DFT results

* CaNb$_{2}$Pt$_{2}$ (space group Fmmm, #69): DFT (LDA) electronic density of states near the Fermi level (within about 0.4 eV) 1.080 states/eV per atom
* AuAsTe (space group P$\bar{1}$, #2), neutral H interstitial ($\mathrm{H_{i}}$), 30-atom cell: DFT (LDA) electronic density of states near the Fermi level (within about 0.4 eV) 0.338 states/eV per atom
* Ca$_{2}$Pd (space group P31m, #157), Ni substituting for Pd ($\mathrm{Ni_{Pd}}$) (site 2 of 2), 1 in 9: DFT (PBEsol) electronic density of states near the Fermi level (within about 0.4 eV) 0.474 states/eV per atom
* CaMg$_{8}$Cu$_{4}$ (space group C2/m, #12), neutral Mg-site vacancy ($\mathrm{V_{Mg}}$) (12-fold site), 26-atom cell: DFT (PBEsol) electronic density of states near the Fermi level (within about 0.4 eV) 0.430 states/eV per atom
* Ta$_{2}$W$_{3}$MoN$_{6}$ (space group P3m1, #156): DFT (PBEsol) electronic density of states near the Fermi level (within about 0.4 eV) 0.621 states/eV per atom
* Ir$_{2}$AuZn$_{3}$ (space group P4/mmm, #123): r2SCAN+SOC electronic density of states near the Fermi level (within about 0.4 eV) 0.337 states/eV per atom
* CeRu₂Ge₂ (space group No. 139), neutral Ce vacancy, 25-atom cell: AM05 electronic density of states near the Fermi level (within about 0.4 eV) 1.665 states/eV per atom, spin polarization around the Fermi energy 31.35 %, net spin magnetization integrated over the cell 1.909 μ_B, maximum atom-resolved spin moment 0.427 μ_B
* Hf$_{2}$TiPd$_{2}$Ni$_{2}$Sb$_{4}$ (space group P1, #1), Ag substituting for Ni ($\mathrm{Ag_{Ni}}$) (site 1 of 2), 1 in 6: hybrid DFT (HSE06) electronic density of states near the Fermi level (within about 0.4 eV) 0.262 states/eV per atom
* LaPd$_{4}$Zn$_{8}$ (space group C2/m, #12), Cd substituting for Zn ($\mathrm{Cd_{Zn}}$) (14-fold site), 1 in 16: DFT (PBEsol) electronic density of states near the Fermi level (within about 0.4 eV) 0.459 states/eV per atom
* Sn$_{4}$GeSi$_{7}$ (space group P1, #1): DFT (r2SCAN) (remark: doubtful: the average over energy may be far from the value at the Fermi level itself, and can even change the other way) electronic density of states near the Fermi level (within about 0.4 eV) 0.064 states/eV per atom
* Ta$_{3}$InB$_{2}$ (space group P6$_{3}$/mmc, #194): DFT (LDA) electronic density of states near the Fermi level (within about 0.4 eV) 0.296 states/eV per atom
* Ba3Al5 (space group P63/mmc), neutral Ba vacancy (14-fold site), 32-atom cell: vdW-DF-cx electronic density of states near the Fermi level (within about 0.4 eV) 0.531 states/eV per atom
* CaAuZn$_{2}$ (space group P2$_{1}$/m, #11): SOGGA electronic density of states near the Fermi level (within about 0.4 eV) 0.491 states/eV per atom
* ordered NbSe$_{1.5}$Te$_{0.5}$ (space group P$\bar{6}$m2, #187), As substituting for Te ($\mathrm{As_{Te}}$), 1 in 6: r2SCAN+D3(BJ) electronic density of states near the Fermi level (within about 0.4 eV) 0.747 states/eV per atom
* CaGa$_{2}$Al (space group Pnma, #62): hybrid DFT (HSE06) electronic density of states near the Fermi level (within about 0.4 eV) 0.258 states/eV per atom
* La$_{3}$Pt$_{3}$Ge (space group P$\bar{1}$, #2): hybrid DFT (HSE06) electronic density of states near the Fermi level (within about 0.4 eV) 0.604 states/eV per atom
* NbTi$_{2}$C$_{3}$ (space group P$\bar{3}$m1, #164), neutral H interstitial ($\mathrm{H_{i}}$), 24-atom cell: r2SCAN+D3(BJ) electronic density of states near the Fermi level (within about 0.4 eV) 0.251 states/eV per atom
* Li3MgAl4 (space group P-4m2): rev-vdW-DF2 electronic density of states near the Fermi level (within about 0.4 eV) 0.311 states/eV per atom
* Zr2TaSe6, neutral Ta-on-Zr antisite in a sheet, 36-atom cell: mTASK electronic density of states near the Fermi level (within about 0.4 eV) 0.353 states/eV per atom
* Hf$_{2}$Zr$_{2}$S$_{5}$Te$_{3}$ (space group P1, #1), neutral S-site vacancy ($\mathrm{V_{S}}$) (site 2 of 5), 24-atom cell: DFT (LDA) electronic density of states near the Fermi level (within about 0.4 eV) 0.445 states/eV per atom
* HfRhCuZn (space group F$\bar{4}$3m, #216), Ti substituting for Hf ($\mathrm{Ti_{Hf}}$), 1 in 8: r2SCAN+D3(BJ)+SOC electronic density of states near the Fermi level (within about 0.4 eV) 0.598 states/eV per atom
* HfZrSn (space group P31m, #157): DFT (r2SCAN) electronic density of states near the Fermi level (within about 0.4 eV) 0.540 states/eV per atom
* BaSrMg$_{2}$Co$_{2}$Ga$_{4}$ (space group P4/mmm, #123): DFT (PBEsol) electronic density of states near the Fermi level (within about 0.4 eV) 0.553 states/eV per atom
* Mn$_{4}$RhCo$_{3}$ (space group I4/mmm, #139): SOGGA electronic density of states near the Fermi level (within about 0.4 eV) 0.836 states/eV per atom, spin polarization around the Fermi energy 71.45 %, maximum atom-resolved spin moment 2.962 μ_B